SnReCl6 (R3, no. 146) | r2SCAN meta-GGA | mass density: 3.74 g cm⁻³ | energy above the convex hull of competing phases: 19 meV atom⁻¹ | E_coh per atom: 3.31 eV atom⁻¹
YCuOSe (P4/nmm, no. 129) | r²SCAN+rVV10 | mass density: 6.37 g cm⁻³ | energy above the convex hull of competing phases: 8 meV atom⁻¹ | E_coh per atom: 5.72 eV atom⁻¹
ZrTaRu2 (Fm-3m, no. 225) | r2SCAN meta-GGA | mass density: 11.96 g cm⁻³ | DOS at EF: 0.72 per eV per atom
BiPdO2Cl (P4mm, no. 99) | r²SCAN+rVV10 | mass density: 6.69 g cm⁻³ | E_coh per atom: 3.68 eV atom⁻¹
lead metagermanate (Pm-3m, no. 221) | r2SCAN meta-GGA | mass density: 9.61 g cm⁻³ | energy above the convex hull of competing phases: 177 meV atom⁻¹ | E_coh per atom: 4.51 eV atom⁻¹ [expt.: PbGeO3 (phase not stated): density = 6.54 g/cm³ (single crystal)]
Ag7ZrF15 (Cm, no. 8) | r2SCAN meta-GGA | mass density: 5.75 g cm⁻³ | energy above the convex hull of competing phases: 18 meV atom⁻¹ | E_coh per atom: 3.57 eV atom⁻¹
SeIBr (Pna21) | r²SCAN+D4 | mass density: 4.29 g cm⁻³ | energy above the convex hull of competing phases: 58 meV atom⁻¹
BaMgP2S6 (P21, no. 4) | DFT (PBE) | mass density: 2.81 g cm⁻³ | energy above the convex hull of competing phases: 62 meV atom⁻¹ | E_coh per atom: 3.79 eV atom⁻¹
La5B2N6 (C2/m, no. 12) | r2SCAN meta-GGA | mass density: 6.56 g cm⁻³ | energy above the convex hull of competing phases: -9 meV atom⁻¹ | E_coh per atom: 6.21 eV atom⁻¹ | DOS at EF: 0.09 per eV per atom [expt.: La5B2N6 (monoclinic): density = 6.55 g/cm³ (X-ray density)]
YAlO3 (Pnma) | r²SCAN+rVV10 | mass density: 5.39 g cm⁻³ | E_coh per atom: 7.04 eV atom⁻¹ [expt.: density = 5.35 g/cm³ (perovskite, from unit-cell volume)]
bismuth orthoborate (R-3c, no. 167) | r²SCAN+rVV10 | mass density: 6.88 g cm⁻³ | energy above the convex hull of competing phases: 27 meV atom⁻¹ | E_coh per atom: 5.46 eV atom⁻¹
Dion–Jacobson rubidium calcium tantalate | r²SCAN+rVV10 | mass density: 6.34 g cm⁻³ | energy above the convex hull of competing phases: 44 meV atom⁻¹ | E_coh per atom: 6.86 eV atom⁻¹